Relaxed structures from a DFT study of the reaction AsH3(g) + Cl* → AsH2* + HCl(g) (exchange with a surface group; the molecule's H atom bonds to the surface group's Cl atom, and the rest of the molecule stays on the surface) at a surface In atom on otherwise clean InP(110)

They can include metastable forms and reference structures, such as a clean host or a free molecule. Learned potentials proposed many of the starting structures, and made any amorphous part.

A slab (AsClH16In30P30), relaxed in r2SCAN+rVV10 with the first 24 atoms held:
78
Lattice="12.4857 0 0 0 11.7716 0 0 0 25" pbc="T T F"
H 0 1.01 6
H 4.162 1.01 6
H 8.324 1.01 6
H 0 6.896 6
H 4.162 6.896 6
H 8.324 6.896 6
H 2.081 3.589 6.261
H 6.243 3.589 6.261
H 10.405 3.589 6.261
H 2.081 9.475 6.261
H 6.243 9.475 6.261
H 10.405 9.475 6.261
In 0 0 7.429
In 4.162 0 7.429
In 8.324 0 7.429
P 2.081 4.414 7.429
P 6.243 4.414 7.429
P 10.405 4.414 7.429
In 0 5.886 7.429
In 4.162 5.886 7.429
In 8.324 5.886 7.429
P 2.081 10.3 7.429
P 6.243 10.3 7.429
P 10.405 10.3 7.429
P 0.001 1.389 9.533
P 4.167 1.385 9.537
P 8.323 1.396 9.529
In 2.086 2.856 9.46
In 6.242 2.87 9.484
In 10.405 2.868 9.482
P 0.003 7.278 9.533
P 4.163 7.27 9.54
P 8.321 7.274 9.536
In 2.087 8.749 9.482
In 6.24 8.748 9.477
In 10.403 8.746 9.474
P 2.089 4.324 11.548
P 6.249 4.307 11.599
P 10.402 4.315 11.592
In 4.179 5.799 11.609
In 8.322 5.798 11.593
In 12.482 5.79 11.582
P 2.084 10.18 11.608
P 6.257 10.184 11.593
P 10.389 10.191 11.584
In 4.173 11.656 11.578
In 8.319 11.692 11.582
In 12.48 11.653 11.565
P 12.458 1.399 13.633
In 2.085 2.794 13.589
P 0.005 7.286 13.647
P 4.187 1.383 13.66
P 8.313 1.412 13.663
In 10.392 2.896 13.747
P 4.174 7.256 13.688
P 8.325 7.262 13.698
In 6.237 8.746 13.745
In 10.404 8.751 13.726
In 6.231 2.915 13.773
In 2.108 8.743 13.771
In 0.003 11.288 15.287
In 4.202 11.266 15.328
In 8.327 11.283 15.308
In 8.303 5.373 15.38
In 12.321 5.613 15.522
P 2.09 4.396 15.567
In 4.331 5.716 15.713
P 6.249 4.114 16.023
P 10.382 4.114 16.001
P 6.271 10.019 15.981
P 10.418 10.038 15.952
P 2.086 10.084 15.967
H 2.022 3.531 16.688
Cl 3.847 7.055 17.659
H 0.936 8.434 17.748
As 0.161 7.149 17.824
H 11.406 7.609 18.535
H 0.857 6.478 18.97

A slab (AsClH16In30P30), relaxed in r2SCAN+rVV10 with the first 24 atoms held:
78
Lattice="12.4857 0 0 0 11.7716 0 0 0 25" pbc="T T F"
H 0 1.01 6
H 4.162 1.01 6
H 8.324 1.01 6
H 0 6.896 6
H 4.162 6.896 6
H 8.324 6.896 6
H 2.081 3.589 6.261
H 6.243 3.589 6.261
H 10.405 3.589 6.261
H 2.081 9.475 6.261
H 6.243 9.475 6.261
H 10.405 9.475 6.261
In 0 0 7.429
In 4.162 0 7.429
In 8.324 0 7.429
P 2.081 4.414 7.429
P 6.243 4.414 7.429
P 10.405 4.414 7.429
In 0 5.886 7.429
In 4.162 5.886 7.429
In 8.324 5.886 7.429
P 2.081 10.3 7.429
P 6.243 10.3 7.429
P 10.405 10.3 7.429
P 0.002 1.385 9.539
P 4.164 1.378 9.54
P 8.322 1.397 9.528
In 2.087 2.853 9.461
In 6.236 2.865 9.479
In 10.407 2.864 9.48
P 0.002 7.288 9.524
P 4.163 7.271 9.54
P 8.322 7.274 9.535
In 6.239 8.749 9.479
In 2.091 8.755 9.486
In 10.398 8.753 9.477
P 2.085 4.328 11.55
P 6.244 4.31 11.587
P 10.406 4.311 11.592
In 4.176 5.803 11.61
In 8.322 5.793 11.588
In 12.481 5.796 11.562
P 2.084 10.173 11.617
P 6.255 10.183 11.595
P 10.391 10.195 11.587
In 0.001 11.656 11.581
In 4.169 11.652 11.588
In 8.318 11.688 11.578
In 2.103 2.798 13.593
P 0.007 7.322 13.627
P 4.182 1.366 13.66
P 8.302 1.411 13.659
P 12.477 1.39 13.663
In 6.214 2.905 13.745
In 10.393 2.857 13.727
P 4.174 7.252 13.694
P 8.311 7.257 13.688
In 10.379 8.758 13.734
In 2.134 8.771 13.807
In 6.226 8.763 13.76
In 12.293 5.487 15.29
In 0.012 11.258 15.318
In 8.317 11.278 15.306
In 8.297 5.372 15.363
In 4.178 11.369 15.484
P 2.097 4.429 15.586
In 4.371 5.749 15.739
P 6.253 4.092 15.997
P 10.378 4.105 16.001
P 6.265 10.024 15.975
P 10.402 10.038 15.953
P 2.082 10.051 16.014
H 1.932 3.553 16.687
Cl 4.094 7.058 17.712
As 4.496 1.2 17.852
H 5.895 1.57 18.248
H 3.835 2.49 18.255
H 4.143 0.411 19.085

A slab (AsClH16In30P30), relaxed in r2SCAN+rVV10 with the first 24 atoms held:
78
Lattice="12.4857 0 0 0 11.7716 0 0 0 25" pbc="T T F"
H 0 1.01 6
H 4.162 1.01 6
H 8.324 1.01 6
H 0 6.896 6
H 4.162 6.896 6
H 8.324 6.896 6
H 2.081 3.589 6.261
H 6.243 3.589 6.261
H 10.405 3.589 6.261
H 2.081 9.475 6.261
H 6.243 9.475 6.261
H 10.405 9.475 6.261
In 0 0 7.429
In 4.162 0 7.429
In 8.324 0 7.429
P 2.081 4.414 7.429
P 6.243 4.414 7.429
P 10.405 4.414 7.429
In 0 5.886 7.429
In 4.162 5.886 7.429
In 8.324 5.886 7.429
P 2.081 10.3 7.429
P 6.243 10.3 7.429
P 10.405 10.3 7.429
P 0 1.385 9.538
P 4.163 1.378 9.54
P 8.322 1.396 9.529
In 2.085 2.853 9.46
In 6.236 2.864 9.477
In 10.406 2.864 9.479
P 0 7.288 9.524
P 4.163 7.272 9.538
P 8.322 7.274 9.535
In 6.241 8.75 9.479
In 2.089 8.755 9.487
In 10.397 8.752 9.476
P 2.086 4.327 11.548
P 6.243 4.309 11.586
P 10.405 4.312 11.593
In 4.177 5.802 11.606
In 8.319 5.794 11.59
In 12.481 5.795 11.561
P 2.082 10.174 11.618
P 6.253 10.18 11.597
P 10.389 10.194 11.586
In -0.001 11.655 11.581
In 4.168 11.651 11.587
In 8.315 11.687 11.578
In 2.1 2.798 13.591
P 0.005 7.326 13.623
P 4.179 1.363 13.661
P 8.301 1.412 13.657
P 12.475 1.388 13.662
In 6.21 2.902 13.742
In 10.393 2.858 13.726
P 4.174 7.249 13.691
P 8.309 7.258 13.69
In 10.378 8.76 13.733
In 2.136 8.771 13.808
In 6.224 8.762 13.763
In 12.287 5.494 15.287
In 0.01 11.256 15.317
In 8.315 11.28 15.306
In 8.296 5.37 15.363
In 4.178 11.372 15.489
P 2.092 4.435 15.581
In 4.372 5.744 15.735
P 6.252 4.088 15.996
P 10.377 4.105 15.999
P 6.263 10.027 15.977
P 10.399 10.038 15.952
P 2.082 10.052 16.013
H 1.925 3.562 16.684
Cl 4.106 7.061 17.704
As 4.447 1.251 17.847
H 3.921 2.635 18.114
H 5.839 1.478 18.359
H 3.893 0.597 19.087

A slab (AsH15In30P30), relaxed in r2SCAN+rVV10 with the first 24 atoms held:
76
Lattice="12.4857 0 0 0 11.7716 0 0 0 25" pbc="T T F"
H 0 1.01 6
H 4.162 1.01 6
H 8.324 1.01 6
H 0 6.896 6
H 4.162 6.896 6
H 8.324 6.896 6
H 2.081 3.589 6.261
H 6.243 3.589 6.261
H 10.405 3.589 6.261
H 2.081 9.475 6.261
H 6.243 9.475 6.261
H 10.405 9.475 6.261
In 0 0 7.429
In 4.162 0 7.429
In 8.324 0 7.429
P 2.081 4.414 7.429
P 6.243 4.414 7.429
P 10.405 4.414 7.429
In 0 5.886 7.429
In 4.162 5.886 7.429
In 8.324 5.886 7.429
P 2.081 10.3 7.429
P 6.243 10.3 7.429
P 10.405 10.3 7.429
P 0 1.384 9.542
P 4.163 1.374 9.543
P 8.322 1.395 9.534
In 2.088 2.848 9.457
In 6.233 2.858 9.476
In 10.406 2.86 9.477
P 4.164 7.285 9.526
P 8.326 7.271 9.534
P 12.482 7.283 9.526
In 2.08 8.758 9.486
In 6.25 8.756 9.481
In 10.399 8.757 9.481
P 2.081 4.313 11.556
P 6.245 4.291 11.601
P 10.4 4.291 11.603
In 4.175 5.782 11.555
In 8.32 5.783 11.582
In 12.473 5.78 11.556
P 2.083 10.192 11.599
P 6.254 10.2 11.582
P 10.394 10.207 11.586
In 0.001 11.672 11.601
In 4.169 11.672 11.618
In 8.319 11.698 11.597
In 2.128 2.756 13.591
P 0.008 7.333 13.595
P 4.173 7.319 13.609
P 4.175 1.297 13.728
P 0 1.366 13.716
P 8.313 1.378 13.714
In 6.201 2.822 13.734
In 10.402 2.836 13.742
P 8.299 7.288 13.65
In 10.38 8.771 13.729
In 2.112 8.829 13.797
In 6.232 8.836 13.769
In 8.316 5.411 15.308
In 4.392 5.521 15.304
In 12.253 5.531 15.274
In 0.029 11.21 15.381
In 8.286 11.231 15.384
P 2.076 4.463 15.575
In 4.161 11.565 15.867
P 6.281 4.108 16.001
P 10.368 4.125 16
P 2.106 10.009 16.013
P 6.211 10.012 15.996
P 10.397 10.003 15.968
H 2.093 3.601 16.697
As 3.994 1.531 17.846
H 5.47 1.425 18.175
H 3.635 0.417 18.817
